Q: What does DFT (PBEsol) give for monoclinic hafnium titanium nitride (HfTi5N6) (P2/m) (-1.2% biaxial strain parallel to (001))?
A: The near-Fermi-level density of states (DOS, window half-width ≈ 0.4 eV) is 0.386 states/eV per atom, the strain energy E_s is 4.979 meV per atom and the direction-averaged in-plane stress σ_ip (positive for tension) is -6.765 GPa.

Task: estimate the DFT (PBEsol) result for TiZr2TaSe8 (C2/m) (+0.75% biaxial strain in the (100) plane) (remark: doubtful: the average over energy may be far from the value at the Fermi level itself, and can even change the other way).
Answer: near-Fermi-level density of states (DOS, window half-width ≈ 0.4 eV) 0.360 states/eV per atom

Task: estimate the DFT (PBE) result for monoclinic hafnium tantalum carbide (HfTaC2) (P2/m) (+3.6% strain along [100], no Poisson relaxation).
Answer: near-Fermi-level density of states (DOS, window half-width ≈ 0.4 eV) 0.269 states/eV per atom, strain energy E_s 23.46 meV per atom and uniaxial stress (tension positive) 17.58 GPa

Task: estimate the DFT (PBE) result for monoclinic Ag-Cu-Ni-Sn compound Ag7CuNi4Sn4 (Pm) (under biaxial strain of +2% in the (010) plane, other dimensions fixed).
Answer: near-Fermi-level density of states (DOS, window half-width ≈ 0.4 eV) 0.466 states/eV per atom, strain energy E_s 7.199 meV per atom and direction-averaged in-plane stress σ_ip (positive for tension) 3.265 GPa

Task: estimate the r2SCAN+rVV10 result for rhombohedral Sn3Si4C3Ge4 (R3m).
Answer: near-Fermi-level density of states (DOS, window half-width ≈ 0.4 eV) 0.251 states/eV per atom

Q: What does DFT (PBEsol) give for Hf5Zr3N8 (Cm) (-1% uniaxial strain along [010])?
A: The near-Fermi-level density of states (DOS, window half-width ≈ 0.4 eV) is 0.302 states/eV per atom and the uniaxial stress (tension positive) is -3.768 GPa.

Task: estimate the DFT (PBE) result for trigonal Pd-Hg compound Pd5Hg (P3m1) (under biaxial strain of +1% in the (11-20) plane, other dimensions fixed) (remark: doubtful).
Answer: near-Fermi-level density of states (DOS, window half-width ≈ 0.4 eV) 1.261 states/eV per atom

Q: What does DFT-LDA give for trigonal HfNbSi2C4 (P3m1) (uniaxial [0001] strain of -1.5%)?
A: The near-Fermi-level density of states (DOS, window half-width ≈ 0.4 eV) is 0.265 states/eV per atom.

Task: estimate the DFT (PBE) result for monoclinic W3MoGe2Si6 (C2/m) (-3% biaxial strain parallel to (100)).
Answer: near-Fermi-level density of states (DOS, window half-width ≈ 0.4 eV) 0.169 states/eV per atom, strain energy E_s 42.01 meV per atom and direction-averaged in-plane stress σ_ip (positive for tension) -16.75 GPa

Task: estimate the TPSS result for monoclinic zirconium titanium silicide (ZrTi3Si4) (P21/m) (remark: doubtful: the average over energy may be far from the value at the Fermi level itself, and can even change the other way).
Answer: near-Fermi-level density of states (DOS, window half-width ≈ 0.4 eV) 0.387 states/eV per atom

Q: What does DFT (PBE) give for ThCr2Si2-type LaCo2P2 (I4/mmm) (no spin)?
A: The near-Fermi-level density of states (DOS, window half-width ≈ 0.4 eV) is 0.846 states/eV per atom and the ΔE vs. the FM-initialized calculation is 31.24 meV per Co atom.

Task: estimate the DFT (PBEsol) result for monoclinic hafnium titanium vanadium nitride (Hf2Ti3VN6) (Cm) (uniaxial [001] strain of +1.5%).
Answer: near-Fermi-level density of states (DOS, window half-width ≈ 0.4 eV) 0.405 states/eV per atom, strain energy E_s 2.870 meV per atom and uniaxial stress (tension positive) 6.171 GPa

Q: What does DFT-LDA give for HfVS4 (P-6m2) (spins ferromagnetic)?
A: The near-Fermi-level density of states (DOS, window half-width ≈ 0.4 eV) is 0.454 states/eV per atom, the degree of spin polarisation around E_F is -13.13 % and the largest atomic spin magnetic moment is 0.580 μB.

Q: What does r2SCAN meta-GGA give for trigonal Ru-Rh-Pt compound Ru7Rh2Pt5 (P3m1)?
A: The near-Fermi-level density of states (DOS, window half-width ≈ 0.4 eV) is 1.159 states/eV per atom.

Task: estimate the DFT-LDA result for trigonal Mo3TiS5Se3 (P3m1) (using the Hf3TiS5Se3 cell parameters).
Answer: near-Fermi-level density of states (DOS, window half-width ≈ 0.4 eV) 0.873 states/eV per atom

Q: What does r2SCAN meta-GGA give for GaSb (Pa-3)?
A: The near-Fermi-level density of states (DOS, window half-width ≈ 0.4 eV) is 0.127 states/eV per atom.